Calculated properties

linear response in PBEsol run on B2 ScCd finished: λep = 0.25
r2SCAN run on rhombohedral Hg1 Na4 P2 [R-3m] finished: high-frequency relative permittivity = 5.30
r2SCAN run on cubic Ca1 Pt1 Zr1 [F-43m] finished: cell volume per atom = 25 A^3/atom
r²SCAN+rVV10 run on hexagonal H9 K1 Na1 Re1 [P-62m] finished: cell volume per atom = 10 A^3/atom
r²SCAN+rVV10 run on orthorhombic Cl1 O1 Sc1 [Pmmn] finished: cell volume per atom = 18 A^3/atom
r2SCAN run on cubic C1 Ru6 Sc2 [Fm-3m] finished: hyperbolic window width ΔE = 0.00 eV, CIE 1976 a,b chroma = 17, L* value = 82, CIE a* = -7, CIE b* = 15, smallest eigenvalue of the plasma frequency tensor = 4.68 eV
r2SCAN run on rhombohedral O3 Y2 [R-3c] finished: theoretical minimum direct band gap = 5.18 eV; vs experiment: O3 Y2 (Ia-3): band gap = 5.7 eV
HSE06 run on NiRuP4 [P21] finished: theoretical minimum direct band gap = 0.66 eV